DFT results

[DFT-HSE06] nitrogen dangling bond with three Ga neighbours plus an added F atom, near the interface of an Al2SiO5 on GaN(0001) stack, 1.2 Å into the GaN from its (000-1) nitrogen-face interface with Al2SiO5 (interface 2) (remark: one site in one model; a metastable level; a lower structure may be missing; the carrier is trapped on other atoms nearby; this method missed its lab check): (+1/0) charge transition level above the VBM of GaN = 0.67 eV